Calculated properties

compound, system, theory, remark, bond length O-H [Å], bond length O-Hf (to the surface) [Å], hydrogen-bond length from H to its acceptor (accepted from O) [Å], height above the adsorbate-free surface's top heavy atom [Å]
bare a-HfO2, "O atom (in OH; bonded to H, and to Hf of the surface; accepting an H bond from O) of reacted H2O (split into OH (on Hf) and H (on O)), θ = 0.84 nm⁻²", r2SCAN+rVV10, "one small patch, and a learned potential made the glass; other products may be lower", 0.96, 2.02, 1.62, 0.1